Simulation summary

PBEsol predicts that the band of the O-H stretch of hydrogen-bonded OH bonded to two Hf (one mode per cell) at the reacting site before the step O-H* + InMe3 → O-InMe2* + CH4 on hydroxylated (-111) face of monoclinic-phase HfO2 with singly coordinated OH at 2.3 nm⁻² and bridging OH at 2.3 nm⁻² (in-plane cell area of 1.3 nm²) (remark: not checked against measurements; rough, from few k-points) has an IR band intensity per simulation cell (sum over both field directions parallel to the surface) of 2500 km/mol.

rev-vdW-DF2 predicts that the band of the skeletal bend at N bonded to two C, Hf and N (mixed with the skeletal bend at Hf bonded to two Cl, two N and two O; 2 modes per cell) at the reacting site after the step O-HfCl3* + Me2NNH2 → O-HfCl2(NHNMe2)* + HCl (earlier: HfCl4 binds at O-H and loses Cl as HCl) on α-cristobalite SiO2(101) surface with 4.9 single silanol groups per nm² (in-plane cell area of 1.6 nm²) (remark: not checked against measurements; the product may have lower forms) has an IR intensity per cell from the dynamic dipole normal to the surface of 13 km/mol.